1. Ba3In2WO9 [Immm]: r2SCAN volume 14.5 Å³/atom
2. Sc2MgIr4Ga [P4/mmm]: r2SCAN volume 15.3 Å³/atom
3. CsNa2Bi [P-3m1]: r²SCAN+rVV10 volume 38.2 Å³/atom
4. CaPuV2O8 [I-4m2]: r2SCAN volume 13.6 Å³/atom
5. Co2Ni8Zn [C2/m]: r2SCAN volume 10.7 Å³/atom
6. Sr6Mn5O15 [R32]: r²SCAN+U volume 12.9 Å³/atom
7. LaPdIn [P-62m]: r2SCAN volume 24.2 Å³/atom
8. AuSiTe [C2/m]: r²SCAN+rVV10 volume 24.1 Å³/atom